1. SrCuNiP2 (I-4m2, no. 119), Co on the Ni site, 1 in 5: PBEsol ΔE_sub 0.30 eV
2. Ca2RhPt3Si4 (C222, no. 21), As on the Si site (site 3 of 3), 1 in 12: PBEsol D(E) averaged from about 0.4 eV below to about 0.4 eV above EF 0.397 states/eV per atom
3. Mn2NiAl3 (P4/mmm, no. 123): LDA (remark: doubtful: it includes the strain energy of another functional's geometry) ΔHf -0.33 eV/atom
4. Hf3Ti4C2N5 (R3m), Zr substituting for Hf (site 2 of 3), 16.7% Zr: r2SCAN+SOC D(E) averaged from about 0.4 eV below to about 0.4 eV above EF 0.330 states/eV per atom
5. orthorhombic ZnSiN2 (Pna21, no. 33), S on the N site (site 2 of 2), 1 in 16: HSE06 calculated maximum gap around the Fermi energy 4.122 eV, calculated HOMO-LUMO energy gap ΔEHL 0.000 eV
6. Zr2AuC(1 0 0) surface (Cmcm, no. 63), 4.9 Å film: AM05 D(E) averaged from about 0.2 eV below to about 0.2 eV above EF 0.708 states/eV per atom
7. ordered Rb2Se0.5Te0.5 (R-3m, no. 166): r2SCAN (remark: doubtful) harmonic average of the effective mass of holes over crystal directions 2.691 mₑ
8. NbVMoSi (Ama2, no. 40): rev-vdW-DF2 (remark: doubtful: it includes the strain energy of another functional's geometry) alloy formation enthalpy from the P42/mmc parent compounds V2MoSi and Nb2MoSi 10.37 meV per atom
9. Pd4Pt4SiGe3 (I4mm): MACE-MPA-0 (machine-learned potential) atomic volume 16.0 Å3/atom
10. MgLa2PtO6(0 1 0) surface (P21/c, no. 14), 8.5 Å film: PBEsol calculated Eg^dir 0.397 eV
11. AuAg4(1 1 0) surface (I4/m, no. 87), 13.6 Å film: PBEsol (remark: doubtful) D(E) averaged from about 0.2 eV below to about 0.2 eV above EF 0.332 states/eV per atom
12. ordered Hf2Ge0.5Si0.5 (I422, no. 97), neutral vacancy on the Hf sublattice, 24-atom cell, from the pure elements: SCAN+rVV10 (remark: doubtful: it includes the strain energy of another functional's geometry) defect formation energy 4.64 eV
13. NbSn2PtS8 (P2/m, no. 10), ultrathin sheet, 1 layer: vdW-DF2 cleaving energy 0.27 J/m²
14. Ag3Cu4(0 1 0) surface (Cm, no. 8), 4.1 Å film: HSE06 D(E) averaged from about 0.2 eV below to about 0.2 eV above EF 0.257 states/eV per atom
15. ZrRh2Cu (P4/mmm), Pt substituting for Cu, 1 in 8: HISS (remark: doubtful) D(E) averaged from about 0.4 eV below to about 0.4 eV above EF 0.477 states/eV per atom
16. ordered Ba0.5Sr0.5AuAs0.75P0.25 (C2, no. 5): HSE06 atomic volume 26.0 Å3/atom
17. SnGe11 (P-4m2, no. 115), neutral vacancy on the Ge sublattice (site 4 of 6), 24-atom cell, Ge-rich: BEEF-vdW (remark: doubtful: it includes the strain energy of another functional's geometry) defect formation energy 1.97 eV
18. Hf4Mn2Fe5Co (C2/m, no. 12): PBEsol+DMFT long-time d-shell moment in the paramagnet (maximum over sites) 1.100 Bohr magnetons, largest equal-time local magnetic moment of any d shell 2.288 Bohr magnetons, mass enhancement m*/m 1.863
19. Sr2MgPd4Sb3 (P-4m2, no. 115): HISS (remark: doubtful: the cell is unstable against strain in DFT) G_VRH 23.76 GPa, Hill-averaged Young's modulus 64.85 GPa, stiffness matrix element C11 131.4 GPa, stiffness matrix element C12 32.16 GPa, stiffness matrix element C13 71.81 GPa, stiffness matrix element C33 105.8 GPa
20. Zr2WTi2C5 (R3m), neutral C vacancy (next to 3 Ti and 3 Zr), 40-atom cell, from the pure elements: HSE06 (remark: doubtful: it includes the strain energy of another functional's geometry) defect formation energy 1.32 eV
21. KHS (Pmc21): HSE06 calculated E_gap 4.10 eV
22. ordered MgSe0.5Te0.5(1 1 0) surface (P4/mmm, no. 123), 8.6 Å film: HSEsol calculated Eg^dir 1.866 eV
23. ordered HfS0.5Se1.5 (P2/m, no. 10), Br on the S site, 1 in 4: PET-OMat-S+D3(BJ) (machine-learned potential) ΔE_sub 0.12 eV
24. Nb2Rh5Pt5 (C2/m, no. 12): PBEsol D(E) averaged from about 0.4 eV below to about 0.4 eV above EF 0.861 states/eV per atom, G_VRH 137.9 GPa, Hill-averaged Young's modulus 355.7 GPa, Poisson's ratio (Hill) 0.289, polycrystalline P-wave velocity 5.419 km s⁻¹, vt (polycrystal) 2.950 km s⁻¹